Compound	Symmetry	Method	Remark	E_f [eV atom⁻¹]	experimental value
CuCrNI	R3m	rev-vdW-DF2	not the ground state	0.06	-
Zn5Se2Te3	R3m	DFT (PBEsol)	doubtful: it includes the strain energy of another functional's geometry	-0.46	-
Sb2Te3	R-3m	PET-MAD-S 1.6+D3(BJ) (machine-learned potential)	-	-0.16	formation enthalpy = -56.5 kJ/mol, or -0.117 eV/atom (rhombohedral, 298 K)
ZrNb5N6	R32	DFT (LDA)	-	-1.66	-
Ga4B2N3P3	P3m1	rev-vdW-DF2	-	-0.16	-
Zr2Se3Te	P3m1	optB88-vdW	doubtful: it includes the strain energy of another functional's geometry	-1.13	-
GaAlPSb	R3m	DFT (PBEsol)	-	-0.18	-
AlNbCo6	P4/mmm	DFT (PBEsol)	doubtful: it includes the strain energy of another functional's geometry	-0.19	-
LaTaO4	P-4m2	DFT (PBEsol)	-	-2.96	-
Li3Al2Bi2	C2/m	PET-MAD-S 1.6 (machine-learned potential)	-	-0.24	-
Y2ZnO4	R3m	WC	doubtful: it includes the strain energy of another functional's geometry	-2.85	-
B27 TiSi	-	PET-OMAD-S (machine-learned potential)	-	-0.86	formation enthalpy = -159 kJ/mol, or -0.824 eV/atom